{"formula": "Cl6 I1 Nb3 Te1", "sg": "P3m1, trigonal", "xc": "r2SCAN+rVV10", "bulk modulus [GPa]": 24}
{"formula": "Sr2YZrO6", "sg": "P21/c", "xc": "r2SCAN", "field gradient Vzz (Zr) [×10²¹ V/m²]": 1.88, "field gradient's asymmetry (Zr)": 0.19, "quadrupole coupling size (Zr) [MHz]": 8.00, "highest NQR line (Zr) [MHz]": 2.38}